Sn2Ge3SeTe4 in R3m, (11-20) surface, 8.7 Å film by DFT-LDA -> ionisation energy 5.00 eV
Pd2AuCuSn4, (10-10) slab, around 11 Å in thickness by optPBE-vdW -> E_vac − E_F 4.43 eV
TaPd2Cu(110) slab in P4/mmm, 4.0 Å thick film by rMS-RPBEl -> E_vac − E_F 4.35 eV
ordered Cd0.875Hg0.125S in P3m1, neutral Cd vacancy (VCd) (site 4 of 7), 48-atom host supercell by r2SCAN meta-GGA -> average nearest-neighbor outward relaxation at the defect site -0.075 Å, max. displacement of host atoms 0.122 Å
Nb2GaN in P63/mmc, Zn substitutional on Ga (ZnGa), x_Zn = 12.5% by r2SCAN meta-GGA (remark: doubtful: it relaxed to a cell whose proportions differ from the given one's by over 8%) -> density of states within about 0.4 eV of the Fermi energy 0.312 states/eV per atom
bixbyite In2O3 in Ia-3, Y substituting for In (site 2 of 2), 1 in 16 by HSE06 hybrid DFT (remark: doubtful: it includes the strain energy of another functional's geometry) -> substitution energy E_sub -4.99 eV
K2VCl3F in Immm, (010) surface, 12.2 Å film by r2SCAN meta-GGA (remark: not the ground state) -> specific surface energy 0.32 J/m²
Ta2AuAl, (110) film, about 8 Å thick, with Ga for the outermost Al by HSE06 hybrid DFT -> computed band gap 0.00 eV
V2Mo, (110) slab, thickness of about 11 Å, with substitution of the outermost V by Si by BEEF-vdW -> E_vac − E_F 4.42 eV
MnSi2 in I4/mmm, (001) surface, 7.3 Å film by HISS -> total magnetic moment per atom 0.92 μ_B/atom
VNi6Ge6 in P6/mmm by r²SCAN+rVV10 -> computed band gap 0.00 eV
InAlBP3 in P3m1, (11-20) surface, 7.4 Å film by GW (G0W0@r²SCAN) -> computed band gap 2.02 eV
Au7CuAl2 in I4/mmm by DFT (PBEsol) -> minimum optical phonon frequency ω_min at the Γ point (imaginary modes negative) 47.65 cm^-1
La3Pt2AuIn3 in P-62m by v2-sregTM -> density of states within about 0.4 eV of the Fermi energy 0.609 states/eV per atom
Mg2SiO4 in P-3m1, H substituting for O (site 1 of 2), 1 in 24 by r2SCAN meta-GGA -> lattice parameter along the a axis 5.917 Å, c-axis lattice parameter 4.844 Å, average distance from the dopant site to its nearest neighbor 1.887 Å, relative variation of the volume per atom 0.664 %
VMoPt14 in P4/mmm by MGGAC -> density of states within about 0.4 eV of the Fermi energy 0.955 states/eV per atom, spin polarisation in the vicinity of the Fermi level 13.77 %, largest atomic spin magnetic moment 1.608 Bohr magnetons
PdAsS in P213, (001) surface, 5.9 Å film by v2-sregTM -> density of states within about 0.2 eV of the Fermi energy 0.456 states/eV per atom
Rb2ReBr6 in Fm-3m by HSE06 hybrid DFT (remark: not the ground state) -> lattice parameter along the a axis 10.74 Å, theoretical density 4.489 g/cm³, mean nearest-neighbor separation 2.801 Å, separation of the closest pair of atoms 2.515 Å [observed: a = 10.49 Å (K2PtCl6 type, X-ray powder diffraction)]
Ag2AsSe3 in Imm2, (010) surface, 6.0 Å film by r2SCAN meta-GGA -> mean nearest-neighbor separation 2.469 Å, extent of the slab's atomic coordinates along the surface normal 3.997 Å, separation of the closest pair of atoms 2.354 Å
V5Cr4Ni(101) slab in P4/mmm, 11.3 Å thick film by HISS -> density of states within about 0.2 eV of the Fermi energy 0.531 states/eV per atom
Cs2PbSn2Te4 in C2/m, neutral Pb interstitial, 27-atom cell by r²SCAN-L -> computed largest spacing between adjacent energy levels near the Fermi level 0.661 eV, computed gap between the highest occupied and lowest unoccupied levels 0.661 eV
Sn4GeTe5 in I4, (110) surface, 13.9 Å film by DFT-LDA -> E_vac − E_CBM 3.91 eV
InSbSe in Pm by r²SCAN+D3(BJ) -> computed smallest valence-to-conduction band gap at the same k-point 1.385 eV
HgZn4STe4 in R3m, (11-20) surface, 8.5 Å film by DFT (PBEsol) -> E_vac − E_CBM 3.80 eV